Task: estimate the GFN1-xTB (tight binding) result for InGa4P3As2 (I-4m2, #119).
Answer: lowest zone-centre optic mode frequency (negative when imaginary) 33.11 cm^-1

Q: What does r2SCAN meta-GGA give for YLuO3 (Pnma, #62) (+4.5% biaxial strain in the (001) plane, other dimensions held)?
A: The mean clamped-ion dielectric constant is 4.085 and the static refractive index n(0) averaged over directions is 2.021.

Task: estimate the DFT (PBEsol) result for AcAgOS (P4/nmm, #129).
Answer: E_form -2.04 eV per atom

Task: estimate the r2SCAN+D4 result for CuC2NH2Br (P-1, #2).
Answer: computed energy band gap 1.10 eV